Simulation summary

Q: What does rev-vdW-DF2 give for HfF4 adsorbed on bare Ru(0001) (coverage 0.99 per nm², intact)?
A: The shortest bond from adsorbate Hf to surface Ru is 2.66 Å.